DFT results

With vdW-DF2, we obtain for PtCa<sub>2</sub>O<sub>4</sub> in No. 65 a mean electron effective mass of 1.24 m_e.